Simulation summary

Compound & Case & Theory & Remark & TS energy vs. gas-phase reactant [eV] \\
\hline
dissociation of adsorbed N$_{2}$H$_{4}$ into 2 adsorbed NH$_{2}$ on Ru(0001) at a F precoverage of 11.8 nm⁻² & 1.02 nm² cell & optB88-vdW//rev-vdW-DF2 & the same calculation in rev-vdW-DF2 missed its lab check on clean surfaces' barriers; any barrier to entering the layer is left out & -1.47 \\
(CH3)2NNH2* → N(CH3)2* + NH2* on Mo(110) precovered with 10.7 F atoms/nm² & 1.12 nm² of surface per periodic cell & RPBE//rev-vdW-DF2 & the layer has a lower arrangement that the search missed; the layer rearranges into a higher form than its reference, and a lower one may exist; any barrier to entering the layer is left out & -0.13 \\